First-principles data

| Formula | System | Theory | Remark | Result |
|---|---|---|---|---|
| 6-atom Fe nanocluster on ML h-BN | most stable structure that is 3D or stands on the surface | r²SCAN+rVV10 | - | shortest Fe-Fe distance in the cluster 2.30 Å; shortest bond length to surface N 2.11 Å; cluster charge by Bader (QTAIM) partitioning 0.50 e; sum of the Hirshfeld spin moments of the cluster atoms 18.1 Bohr magnetons; E_adh (vs. isolated cluster at its as-adsorbed geometry, positive if bound) 1.02 eV |
| supported Fe5 cluster on low-cristobalite SiO₂(101) covered with OSiMe3 at 2.4 groups/nm² and OH at 2.4 groups/nm² | most stable structure that is 3D or stands on the surface | r²SCAN+rVV10 | may include a change of the surface itself; an atom lies within the surface | shortest Fe-Fe distance in the cluster 2.31 Å; shortest bond length to surface H 2.01 Å; cluster charge by Bader (QTAIM) partitioning 0.25 e; sum of the Hirshfeld spin moments of the cluster atoms 15.7 Bohr magnetons; E_adh (vs. isolated cluster at its as-adsorbed geometry, positive if bound) 1.64 eV |
| iron cluster (n = 2) on a bare GaAs(110) substrate | most stable structure that is 3D or stands on the surface | r²SCAN+rVV10 | an atom lies within the surface | shortest Fe-Fe distance in the cluster 2.41 Å; shortest bond length to surface Ga 2.43 Å; cluster charge by Bader (QTAIM) partitioning 0.90 e; sum of the Hirshfeld spin moments of the cluster atoms 5.8 Bohr magnetons; E_adh (vs. isolated cluster at its as-adsorbed geometry, positive if bound) 4.04 eV |